Computed values

amorphous mixed oxide of indium, gallium and zinc in the atomic proportions 1:4:1, O atom (bonded to 2 In and 1 Ga; 2.75 Å from the defect) at an O vacancy (charge 0; the missing O was bonded to 3 Ga; nearest metals Ga at 1.2 Å, Ga at 1.7 Å, Ga at 3.0 Å, Zn at 3.1 Å and Ga at 3.5 Å) / HSE06 on r2SCAN geometries (remark: such values missed their lab check; a learned potential made the glass) / nuclear quadrupole coupling constant C_Q of ¹⁷O 5.84 MHz
amorphous indium-zinc oxide (5:1 In:Zn), O atom (bonded to 3 In at 2.12 to 2.19 Å), defect-free, quenched sample 3 / HSE06 on r2SCAN geometries (remark: such values missed their lab check; a learned potential made the glass) / nuclear quadrupole coupling constant C_Q of ¹⁷O 5.51 MHz
amorphous indium-gallium oxide (1:2 In:Ga), O atom (bonded to 3 In and 1 Ga; 3.40 Å from the defect) at interstitial H (charge +1; as a hydroxyl; nearest metals Ga at 2.3 Å, In at 2.6 Å, In at 2.6 Å, Ga at 2.7 Å and Ga at 2.7 Å) / HSE06 on r2SCAN geometries (remark: such values missed their lab check; a learned potential made the glass) / nuclear quadrupole coupling constant C_Q of ¹⁷O 1.84 MHz
amorphous indium-gallium oxide (1:5 In:Ga), O atom (bonded to 1 In and 2 Ga at 1.80 to 2.18 Å), defect-free, quenched sample 6 / r²SCAN (remark: such values missed their lab check; a learned potential made the glass) / nuclear quadrupole coupling constant C_Q of ¹⁷O 5.24 MHz / EFG tensor asymmetry 0.36
amorphous Ga-Zn oxide (Ga:Zn = 1:1), O atom (bonded to 1 Ga and 3 Zn; to 1 Ga and 2 Zn without the defect; 2.76 Å from the defect) at an O vacancy with one H 3.9 Å away (charge -1; as H on metal; the missing O was bonded to 3 Ga; the metals nearest to the vacant site are Ga at 1.3 Å, Ga at 1.5 Å, Zn at 1.8 Å, Zn at 3.2 Å and Zn at 3.3 Å) / r²SCAN (remark: such values missed their lab check; a learned potential made the glass; metals trap two of the electrons) / nuclear quadrupole coupling constant C_Q of ¹⁷O 4.23 MHz / EFG tensor asymmetry 0.30
amorphous In-Ga-Zn oxide (In:Ga:Zn = 3:2:1), O atom (bonded to 3 In at 2.01 to 2.16 Å), defect-free, quenched sample 8 / HSE06 on r2SCAN geometries (remark: such values missed their lab check; a learned potential made the glass) / nuclear quadrupole coupling constant C_Q of ¹⁷O 4.61 MHz
amorphous gallium-zinc oxide (5:1 Ga:Zn), O atom (bonded to 3 Ga at 1.85 to 1.91 Å) (the lower in coupling of 2 such), defect-free, quenched sample 5 / HSE06 on r2SCAN geometries (remark: such values missed their lab check; a learned potential made the glass) / nuclear quadrupole coupling constant C_Q of ¹⁷O 5.88 MHz
amorphous indium-zinc oxide (2:1 In:Zn), O atom (bonded to 2 In and 2 Zn; 2.79 Å from the defect) at interstitial H (charge -1; as a hydroxyl; nearest metals Zn at 2.4 Å, In at 2.6 Å, In at 2.7 Å, Zn at 2.8 Å and In at 2.9 Å) / r²SCAN (remark: such values missed their lab check; a learned potential made the glass; it may ionize in a larger cell; metals trap two of the electrons, and in HSE06 such forms are almost never as stable as charge +1; includes a lasting rearrangement of the glass) / nuclear quadrupole coupling constant C_Q of ¹⁷O 3.62 MHz / EFG tensor asymmetry 0.68
amorphous Ga-Zn oxide (Ga:Zn = 1:2), O atom (bonded to 4 Zn; 3.33 Å from the defect) at interstitial H (charge +1; as a hydroxyl; nearest metals Zn at 2.4 Å, Zn at 2.5 Å, Zn at 2.6 Å, Zn at 3.2 Å and Zn at 3.2 Å) / HSE06 on r2SCAN geometries (remark: such values missed their lab check; a learned potential made the glass; the sign means little, as η is near 1) / nuclear quadrupole coupling constant C_Q of ¹⁷O -2.70 MHz
amorphous indium-gallium oxide (2:1 In:Ga), O atom (bonded to 4 In at 2.17 to 2.26 Å), defect-free, quenched sample 7 / HSE06 on r2SCAN geometries (remark: such values missed their lab check; a learned potential made the glass) / nuclear quadrupole coupling constant C_Q of ¹⁷O -3.07 MHz
a-InGaZnO<sub>4</sub> (cooling rate 3 K/ps), O atom (bonded to 2 In and 2 Zn; 3.51 Å from the defect) at an O vacancy (charge 0; the missing O was bonded to 1 In, 1 Ga and 1 Zn; nearest metals Zn at 1.5 Å, In at 1.6 Å, Ga at 2.6 Å, Ga at 3.3 Å and In at 3.7 Å) / HSE06 on r2SCAN geometries (remark: such values missed their lab check; a learned potential made the glass) / nuclear quadrupole coupling constant C_Q of ¹⁷O 3.22 MHz
amorphous In-Ga-Zn oxide (In:Ga:Zn = 2:3:1), O atom (bonded to 1 In, 2 Ga and 1 Zn at 1.94 to 2.30 Å), defect-free, quenched sample 6 / HSE06 on r2SCAN geometries (remark: such values missed their lab check; a learned potential made the glass) / nuclear quadrupole coupling constant C_Q of ¹⁷O 2.66 MHz